DFT results

- Si vacancy with added 4 H near the interface of SiO2 on the polar faces of 4H-SiC, 0.7 Å deep in 4H-SiC, interface 1, Si-face (0001) 4H-SiC/SiO2: DFT-HSE06 (remark: one site in one model; one charge is only metastable; the defect moves or rebonds away from this site; includes a wider rearrangement of the stack; its depth differs with its charge; this method missed its lab check) +4/0 trap level above the valence band edge of 4H-SiC -0.93 eV